First-principles data

Within PET-OMAD-S+D3(BJ) (machine-learned potential), MgCdHg2Se4 in I-42m (-1.6% uniaxial strain along [100]) is found to have a strain-induced change in total energy of 0.375 meV atom⁻¹ and a σ_uniaxial (tensile > 0) of -0.278 GPa.
ZrTaRh2 in P4/mmm, no. 123 was studied in HSE, where its calculated VBM–CBM gap equals 0.00 eV.